α-Mg<sub>2</sub>C<sub>3</sub>, Sn dopant on a Mg site, 1-in-12 replacement; r²SCAN; lattice parameter a 5.236 Å; lattice parameter b 6.724 Å; unit-cell edge length c 3.719 Å; relative change in volume per atom 4.662 %
ordered Cd<sub>0.75</sub>Hg<sub>0.25</sub>Se<sub>0.5</sub>Te<sub>0.5</sub> (space group Amm2), P dopant on a Te site, 1-in-8 replacement; LDA (remark: doubtful: it includes the strain energy of another functional's geometry); energy of substitution 1.3 eV